Computed values

| formula | symmetry | system | theory | remark | result |
|---|---|---|---|---|---|
| monoclinic Ga2O3 | - | N_O-S_O pair, charge 0, spin 1/2, on the O site with 3 Ga at a mean 1.91 Å and the O site with 3 Ga at a mean 1.87 Å, about C1 symmetry, nucleus: Ga with 2 O at 1.82 to 1.84 Å, 1 N at 1.86 Å and 1 S at 2.19 Å, 1.86 Å from the atom with the most spin | PBEsol on HSE06 geometries | this charge is never the stable one; the isotropic part lacks core polarization | isotropic hyperfine parameter a(⁶⁹Ga) -116 MHz; anisotropic part (A∥ − a_iso)/2 of the ⁶⁹Ga hyperfine interaction 2.41 MHz |
| Al3Ta | I4/mmm | D0₂₂ lattice strained normal to the (110) plane, in-plane lattice parameters held fixed | r²SCAN | - | stiffness of the softest long-wavelength acoustic mode at a tensile strain of 18% 18.0 GPa |
| gas-phase dissociation SiMe3(nBu) → SiMe2(nBu) + CH3 | - | - | CCSD(T)//ωB97X-D3(BJ) | not checked against measurements | ΔE_diss(0 K) 3.96 eV |
| gaseous IrHF3 | - | name: trifluorohydridoiridium | G0W0@ωB97X-D3(BJ)//ωB97X-D3(BJ) | not checked against measurements | binding energy of occupied level 7 counted down from the HOMO, degenerate levels counted once 15.3 eV; binding energy of occupied level 8 counted down from the HOMO, degenerate levels counted once 15.6 eV; binding energy of occupied level 9 counted down from the HOMO, degenerate levels counted once 15.7 eV; binding energy of occupied level 10 counted down from the HOMO, degenerate levels counted once 15.7 eV; binding energy of occupied level 11 counted down from the HOMO, degenerate levels counted once 16.1 eV; binding energy of occupied level 12 counted down from the HOMO, degenerate levels counted once 16.5 eV |